Computed values

Formula  Space group  System  Theory  Remark  Result
Hf4CuGa  I422  on the lattice of Ta4CuGa  MACE-MPA-0 (machine-learned potential)  -  lowest optical phonon at the zone centre (negative if imaginary) 99.69 cm⁻¹
trigonal GaAl5N3As3  P3m1  -  GGA-PBEsol  -  density of states within about 0.4 eV of the Fermi level 0.122 states/eV per atom; shear modulus (Hill average) 45.57 GPa; Young's modulus (Hill average) 119.1 GPa; elastic constant C11 157.5 GPa; elastic constant C12 66.84 GPa; elastic constant C13 72.16 GPa
orthorhombic GeSi2  Imma  under 2 GPa pressure  PET-OMat-S (machine-learned potential)  -  volume 20.9 Å³ per atom
monoclinic Ge4F4I3Br  Cm  -  r²SCAN+rVV10  -  mean distance from Br to its 2 nearest neighbours 2.665 Å; mean distance from I to its 2 nearest neighbours 2.852 Å
tetragonal Cu2FeBr4  I-42m  -  DFT-LDA  -  net magnetic moment 0.00 μB per atom
rhombohedral K2LiYI6  R3  -  r2SCAN meta-GGA  doubtful  mean electron effective mass 2.24 electron masses
monoclinic SrPbC4N4S4  C2  -  BEEF-vdW  -  hole mass (harmonic mean over directions) 1.752 m_e
monoclinic Na2H2SSe  Pm  -  GGA-PBEsol  -  bulk modulus 21 GPa
orthorhombic Ti4Pt4Pb3Si  Pmm2  -  GGA-PBEsol  doubtful  mean electronic relative permittivity 22.33; mean lattice thermal conductivity at 300 K 7.899 W/(m K); mean lattice thermal conductivity at 300 K with a single isotope of each element 7.937 W/(m K); long-wavelength refractive index (mean over directions) 4.726
TiV2CN2  P3m1  -  GGA-PBEsol  -  density of states within about 0.2 eV of the Fermi level 0.692 states/eV per atom; spin polarisation near the Fermi level -1.14 %; shear modulus (Hill average) 187.2 GPa; Young's modulus (Hill average) 466.3 GPa; elastic constant C11 554.5 GPa; elastic constant C12 180.8 GPa
tetragonal Fe3GaAl2  P4/mmm  -1.2% equibiaxial strain in (001)  HSE06 hybrid DFT  -  net magnetic moment 1.28 μB per atom
monoclinic Pt3S2Se2Te2  Cm  -  GGA-PBEsol  -  density of states within about 0.4 eV of the Fermi level 0.320 states/eV per atom; shear modulus (Hill average) 37.19 GPa; Young's modulus (Hill average) 92.71 GPa; Poisson's ratio (Hill average) 0.246; longitudinal speed of sound in a polycrystal 3.405 km/s; transverse speed of sound in a polycrystal 1.976 km/s
trigonal BaSrCd2Zn2  P-3m1  -  r²SCAN+SOC  -  formation energy -0.28 eV per atom
YOs2GeAs  I4mm  -  GGA-PBEsol  -  bulk modulus 169 GPa
monoclinic Fe2As2O7  C2/m  using the Fe2P2O7 cell parameters  mTASK  -  largest spin moment on one atom 3.740 μB
orthorhombic PbGeSnSSe2  Amm2  -  r2SCAN meta-GGA  doubtful: the cell and its end members may not have kept one structure  energy of mixing from Pb2SnSSe2 and Ge2SnSSe2 in the I4mm structure 19.75 meV/atom